DFT results

Formula, Space group, Method, Result
Cd2TlPN4, Pmn21, DFT-r2SCAN, crystallographic density Dx 7.726 g/cm³; average nearest-neighbor distance ⟨dNN⟩ 1.874 Å; length of lattice vector a 6.621 Å; lattice parameter b 6.002 Å; unit-cell parameter c 5.584 Å; average distance from the Tl site to its 4 nearest neighbors 2.270 Å
Li-Al compound Li2Al, Cmmm, DFT-r2SCAN, crystallographic density Dx 1.383 g/cm³; average nearest-neighbor distance ⟨dNN⟩ 2.711 Å; length of lattice vector a 4.475 Å; lattice parameter b 9.482 Å; unit-cell parameter c 4.626 Å; average distance from the Li site to its 12 nearest neighbors 2.910 Å
rubidium lead iridium hydride RbPbIrH6, F-43m, DFT-HSE06, crystallographic density Dx 6.655 g/cm³; average nearest-neighbor distance ⟨dNN⟩ 1.925 Å; length of lattice vector a 7.884 Å; average distance from the Rb site to its 12 nearest neighbors 2.803 Å
lanthanum titanium germanide LaTi2Ge4, I4/mmm, DFT-r2SCAN, crystallographic density Dx 6.678 g/cm³; average nearest-neighbor distance ⟨dNN⟩ 2.724 Å; length of lattice vector a 6.791 Å; unit-cell parameter c 5.663 Å; average distance from the Ge site to its 11 nearest neighbors 2.945 Å
indium gallium nitride In2Ga3N5, Imm2, DFT-PBEsol, crystallographic density Dx 6.553 g/cm³; average nearest-neighbor distance ⟨dNN⟩ 1.982 Å; length of lattice vector a 3.303 Å; lattice parameter b 16.74 Å; unit-cell parameter c 4.664 Å; average distance from the In site to its 4 nearest neighbors 2.134 Å
Cu2ZnGeSeSTe2, Cm, DFT-r2SCAN, crystallographic density Dx 5.572 g/cm³; average nearest-neighbor distance ⟨dNN⟩ 2.388 Å; length of lattice vector a 8.049 Å; lattice parameter b 8.187 Å; unit-cell parameter c 6.972 Å; lattice parameter β (conventional cell) 125.0 °
Ca-Rh-Ga compound CaRhGa, P4/nmm, DFT-PBEsol, crystallographic density Dx 5.717 g/cm³; average nearest-neighbor distance ⟨dNN⟩ 2.660 Å; length of lattice vector a 4.277 Å; unit-cell parameter c 6.754 Å; average distance from the Ca site to its 9 nearest neighbors 3.097 Å
Zn-Cu compound Zn5Cu3, P4/mmm, DFT-r2SCAN, crystallographic density Dx 8.383 g/cm³; average nearest-neighbor distance ⟨dNN⟩ 2.528 Å; length of lattice vector a 2.862 Å; unit-cell parameter c 12.52 Å; average distance from the Zn site to its 12 nearest neighbors 2.672 Å
RbCdInBr6, P312, DFT-r2SCAN, crystallographic density Dx 3.955 g/cm³; average nearest-neighbor distance ⟨dNN⟩ 2.792 Å; length of lattice vector a 7.069 Å; unit-cell parameter c 7.685 Å; average distance from the Br site to its 2 nearest neighbors 2.742 Å
Au6As2O6SeS, R3, DFT-r2SCAN, crystallographic density Dx 8.419 g/cm³; average nearest-neighbor distance ⟨dNN⟩ 1.880 Å; length of lattice vector a 8.920 Å; unit-cell parameter c 13.21 Å; average distance from the Au site to its first coordination shell 2.433 Å
Ca-Cu-Al compound Ca2CuAl7, P4mm, DFT-r2SCAN, crystallographic density Dx 2.791 g/cm³; average nearest-neighbor distance ⟨dNN⟩ 2.667 Å; length of lattice vector a 4.173 Å; unit-cell parameter c 11.36 Å; average distance from the Cu site to its 5 nearest neighbors 2.486 Å
K2PbSnSb2, P3m1, DFT-r2SCAN, crystallographic density Dx 4.774 g/cm³; average nearest-neighbor distance ⟨dNN⟩ 3.150 Å; length of lattice vector a 4.484 Å; unit-cell parameter c 12.94 Å; average distance from the Sb site to its 3 nearest neighbors 2.960 Å
As3SbSe2Te4, R3m, r²SCAN+D3(BJ), crystallographic density Dx 6.227 g/cm³; average nearest-neighbor distance ⟨dNN⟩ 2.813 Å; length of lattice vector a 4.021 Å; unit-cell parameter c 58.00 Å; average distance from the As site to its 6 nearest neighbors 2.845 Å
CaSb2TiO6, R3, DFT-r2SCAN, crystallographic density Dx 4.657 g/cm³; average nearest-neighbor distance ⟨dNN⟩ 1.980 Å; length of lattice vector a 5.840 Å; average distance between Sb and its 3 nearest neighbours 2.014 Å
francium scandium sulfide FrScS2, P63/mmc, DFT-r2SCAN, crystallographic density Dx 5.158 g/cm³; average nearest-neighbor distance ⟨dNN⟩ 2.854 Å; length of lattice vector a 3.906 Å; unit-cell parameter c 16.18 Å; average distance from the S site to its 3 nearest neighbors 2.639 Å
Na2CdSiSe2Te2, C2, DFT-PBEsol, crystallographic density Dx 4.551 g/cm³; average nearest-neighbor distance ⟨dNN⟩ 2.552 Å; length of lattice vector a 13.64 Å; lattice parameter b 5.265 Å; unit-cell parameter c 6.220 Å; lattice parameter β (conventional cell) 101.5 °